Simulation summary

According to r2SCAN+rVV10, dichlorobis(cyclopentadienyl)hafnium adsorbed on a full inhibitor layer of butanethiol (bound by BuSH → C4H9* + S* + ½ H2; 2.7 per nm²) on pristine W(110) (1.48 nm² cell) has a nearest-neighbour distance from the molecule's H to inhibitor S of 2.85 Å, a vertical position of the precursor's Hf atom relative to the topmost non-hydrogen atom of the unperturbed layer, positive above of 1.9 Å and a net Bader charge on the adsorbed molecule of 0.00 e.
At the LAK on r2SCAN geometries level, an In atom (neighbours O at 2.06, 2.10, 2.13, 2.18 and 2.21 Å; nearest metal Zn at 3.09 Å; 2.35 Å from the defect) at an O vacancy (charge +1; the missing O was bonded to 2 In, 1 Ga and 1 Zn; nearest metals Zn at 2.2 Å, In at 2.3 Å, In at 2.3 Å, Ga at 2.5 Å and Zn at 3.3 Å) in InGaZnO4 (amorphous) (remark: a learned potential made the glass; the structure isn't a minimum in HSE06; it may ionize in a larger cell; this form is never the stable one in HSE06) shows a s-projected atomic spin population (PAW sphere) of 0.003 electrons, an α minus β p-electron population in the atom's PAW sphere of -0.002 electrons and a d spin density integrated over the atom's PAW sphere of 0.000 electrons.
According to ωB97M-V//ωB97X-D3(BJ), the gas-phase dissociative electron attachment e⁻ + Htfac → CH3C(O)CHC(CF2)OH⁻ + F (parent molecule: trifluoroacetylacetone (enol)) (remark: not checked against measurements) has a thermochemical threshold at 0 K of 2.86 eV.
At the r2SCAN+rVV10 level, a Zn substitutional on As in α-As2Te3 (space group C2/m) (on the 4i site with 6 Te neighbours at a mean 2.88 Å) shows a nearest-neighbour Zn–Te distance, charge state +1 of 2.56 Å, an off-center displacement of Zn (charge state +1) of 0.88 Å, a nearest-neighbour Zn–Te distance, charge state -1 of 2.61 Å and an off-center displacement of Zn (charge state -1) of 0.71 Å.